First-principles data

TM gives TiNiCuAl (space group P3̄m1) a density of states within about 0.2 eV of the Fermi energy of 0.524 states/eV per atom.